First-principles data

Task: estimate the r2SCAN meta-GGA result for CS<sub>3</sub>V<sub>3</sub> [P2<sub>1</sub>/m].
Answer: electrons per atom (filled shells, V 3d) 3.8, band centre from the Fermi level (filled shells, V 3d) -2.92 eV, electrons per atom (filled shells, C 2p) 3.4, band centre from the Fermi level (filled shells, C 2p) -4.44 eV, electrons per atom (filled shells, S 3p) 4.5 and band centre from the Fermi level (filled shells, S 3p) -3.89 eV

Q: What does r2SCAN+U give for CrFeMnO<sub>4</sub> [P4<sub>1</sub>22]?
A: The electrons per atom (filled shells, O 2p) is 5.2 and the band centre from the valence band top (filled shells, O 2p) is -3.89 eV.

Task: estimate the r2SCAN+rVV10 result for NaIn5Br6 [C2/m].
Answer: electrons per atom (filled shells, In 5s) 1.8, band centre from the valence band top (filled shells, In 5s) -3.25 eV, electrons per atom (filled shells, In 5p) 1.0, electrons per atom (filled shells, Br 4p) 5.4 and band centre from the valence band top (filled shells, Br 4p) -3.09 eV

Q: What does r2SCAN meta-GGA give for AuBa<sub>2</sub>Ge<sub>4</sub>Zn<sub>3</sub> [P-4m2]?
A: The electrons per atom (filled shells, Ge 4s) is 1.7, the band centre from the Fermi level (filled shells, Ge 4s) is -8.28 eV, the electrons per atom (filled shells, Ge 4p) is 3.6 and the band centre from the Fermi level (filled shells, Ge 4p) is -2.60 eV.

Q: What does r2SCAN meta-GGA give for N<sub>6</sub>Sr<sub>7</sub>Zr [Pbcn]?
A: The electrons per atom (filled shells, Zr 4d) is 2.8, the band centre from the valence band top (filled shells, Zr 4d) is -2.31 eV, the electrons per atom (filled shells, N 2p) is 4.7 and the band centre from the valence band top (filled shells, N 2p) is -0.81 eV.

Q: What does r2SCAN meta-GGA give for Co<sub>19</sub>Y<sub>5</sub> [R-3m]?
A: The electrons per atom (filled shells, Y 4d) is 2.4, the band centre from the Fermi level (filled shells, Y 4d) is -2.65 eV, the electrons per atom (filled shells, Co 3d) is 7.8 and the band centre from the Fermi level (filled shells, Co 3d) is -2.74 eV.

Q: What does r2SCAN meta-GGA give for Pd3Sn [Pmmn]?
A: The electrons per atom (filled shells, Pd 4d) is 9.4, the band centre from the Fermi level (filled shells, Pd 4d) is -2.91 eV, the electrons per atom (filled shells, Sn 5s) is 1.3, the band centre from the Fermi level (filled shells, Sn 5s) is -8.22 eV, the electrons per atom (filled shells, Sn 5p) is 2.5 and the band centre from the Fermi level (filled shells, Sn 5p) is -4.07 eV.

Task: estimate the r2SCAN meta-GGA result for AgInSc<sub>2</sub> [Fm-3m].
Answer: electrons per atom (filled shells, In 5p) 3.0 and band centre from the Fermi level (filled shells, In 5p) -2.17 eV

Task: estimate the r2SCAN meta-GGA result for Bi2ZnF8 [C2/m].
Answer: electrons per atom (filled shells, Bi 6s) 1.9, band centre from the valence band top (filled shells, Bi 6s) -7.15 eV, electrons per atom (filled shells, Bi 6p) 0.9, band centre from the valence band top (filled shells, Bi 6p) -4.05 eV, electrons per atom (filled shells, Zn 3d) 9.9 and band centre from the valence band top (filled shells, Zn 3d) -3.10 eV

Task: estimate the r2SCAN+rVV10 result for C<sub>10</sub>H<sub>16</sub>Br<sub>4</sub>Se [C2/c].
Answer: electrons per atom (filled shells, C 2p) 3.2, electrons per atom (filled shells, H 1s) 0.7, band centre from the valence band top (filled shells, H 1s) -4.61 eV, electrons per atom (filled shells, Se 4p) 3.4, electrons per atom (filled shells, Br 4p) 5.3 and band centre from the valence band top (filled shells, Br 4p) -1.19 eV

Task: estimate the r2SCAN meta-GGA result for MoNbTaTi [Imm2].
Answer: electrons per atom (filled shells, Mo 4d) 5.4 and band centre from the Fermi level (filled shells, Mo 4d) -1.91 eV

Q: What does r2SCAN+U give for AlBa<sub>2</sub>F<sub>11</sub>Mn<sub>2</sub> [P3<sub>2</sub>]?
A: The electrons per atom (filled shells, Ba 5p) is 6.0, the band centre from the valence band top (filled shells, Ba 5p) is -11.40 eV, the electrons per atom (filled shells, Mn 3d) is 5.1, the band centre from the valence band top (filled shells, Mn 3d) is -2.25 eV, the electrons per atom (filled shells, Al 3p) is 0.5 and the band centre from the valence band top (filled shells, Al 3p) is -6.16 eV.

Q: What does r2SCAN meta-GGA give for ErCr6Ge6 [Amm2]?
A: The electrons per atom (filled shells, Ge 4p) is 2.9 and the band centre from the Fermi level (filled shells, Ge 4p) is -3.53 eV.

Task: estimate the r2SCAN+rVV10 result for Y10Sb3Te3 [P-62m].
Answer: electrons per atom (filled shells, Y 4d) 2.3, band centre from the Fermi level (filled shells, Y 4d) -2.00 eV, electrons per atom (filled shells, Sb 5s) 1.5, band centre from the Fermi level (filled shells, Sb 5s) -10.08 eV, electrons per atom (filled shells, Sb 5p) 3.7 and band centre from the Fermi level (filled shells, Sb 5p) -3.24 eV

Q: What does r2SCAN meta-GGA give for GaGe<sub>3</sub>Pt<sub>4</sub>Sr<sub>2</sub> [P-4m2]?
A: The electrons per atom (filled shells, Pt 5d) is 9.1, the band centre from the Fermi level (filled shells, Pt 5d) is -3.68 eV, the electrons per atom (filled shells, Ga 4s) is 1.3, the band centre from the Fermi level (filled shells, Ga 4s) is -6.55 eV, the electrons per atom (filled shells, Ga 4p) is 2.2 and the band centre from the Fermi level (filled shells, Ga 4p) is -3.39 eV.

Task: estimate the r2SCAN meta-GGA result for Ga<sub>3</sub>RhSc<sub>2</sub> [P6<sub>3</sub>/mmc].
Answer: electrons per atom (filled shells, Ga 4p) 2.4 and band centre from the Fermi level (filled shells, Ga 4p) -3.63 eV

Task: estimate the r2SCAN meta-GGA result for antifluorite Na<sub>2</sub>O.
Answer: electrons per atom (filled shells, O 2p) 5.4 and band centre from the valence band top (filled shells, O 2p) -0.42 eV

Task: estimate the r2SCAN meta-GGA result for BaCaSnZn [F-43m].
Answer: electrons per atom (filled shells, Ba 5p) 6.0, band centre from the valence band top (filled shells, Ba 5p) -13.78 eV, electrons per atom (filled shells, Zn 3d) 10, band centre from the valence band top (filled shells, Zn 3d) -7.41 eV, electrons per atom (filled shells, Sn 5s) 1.7 and band centre from the valence band top (filled shells, Sn 5s) -6.77 eV

Task: estimate the r2SCAN+rVV10 result for AtBa<sub>2</sub>Bi [R-3m].
Answer: electrons per atom (filled shells, At 6p) 5.7 and band centre from the valence band top (filled shells, At 6p) -3.49 eV

Q: What does r2SCAN meta-GGA give for Au<sub>2</sub>PtSn<sub>3</sub> [R-3c]?
A: The electrons per atom (filled shells, Sn 5p) is 2.6 and the band centre from the Fermi level (filled shells, Sn 5p) is -3.58 eV.

Task: estimate the r2SCAN+U+rVV10 result for Br<sub>4</sub>CrTl [C2/c].
Answer: electrons per atom (filled shells, Tl 6s) 2.0, band centre from the valence band top (filled shells, Tl 6s) -3.81 eV, electrons per atom (filled shells, Tl 6p) 0.8, electrons per atom (filled shells, Cr 3d) 4.5, band centre from the valence band top (filled shells, Cr 3d) -2.58 eV and electrons per atom (filled shells, Br 4p) 5.4

Task: estimate the r2SCAN meta-GGA result for Sc4FeAl [C2/c].
Answer: electrons per atom (filled shells, Sc 3d) 1.8, band centre from the Fermi level (filled shells, Sc 3d) -1.30 eV, electrons per atom (filled shells, Fe 3d) 6.9, band centre from the Fermi level (filled shells, Fe 3d) -2.24 eV, electrons per atom (filled shells, Al 3p) 2.9 and band centre from the Fermi level (filled shells, Al 3p) -1.78 eV

Q: What does r2SCAN+U give for MnO<sub>6</sub>OsRa [C2]?
A: The electrons per atom (filled shells, Mn 3d) is 4.8, the band centre from the valence band top (filled shells, Mn 3d) is -4.77 eV, the electrons per atom (filled shells, Os 5d) is 5.0, the band centre from the valence band top (filled shells, Os 5d) is -5.31 eV, the electrons per atom (filled shells, O 2p) is 4.9 and the band centre from the valence band top (filled shells, O 2p) is -3.98 eV.

Task: estimate the r2SCAN meta-GGA result for AlMoSc [Imma].
Answer: electrons per atom (filled shells, Sc 3d) 1.7, band centre from the Fermi level (filled shells, Sc 3d) -1.59 eV, electrons per atom (filled shells, Mo 4d) 5.5, band centre from the Fermi level (filled shells, Mo 4d) -2.02 eV, electrons per atom (filled shells, Al 3p) 2.4 and band centre from the Fermi level (filled shells, Al 3p) -2.80 eV